Formula, Space group, System, Functional, Strain perpendicular to the (10-10) plane [%]
CaSrS2, R-3m, +2% biaxial strain in the (10-10) plane, r²SCAN, -1.284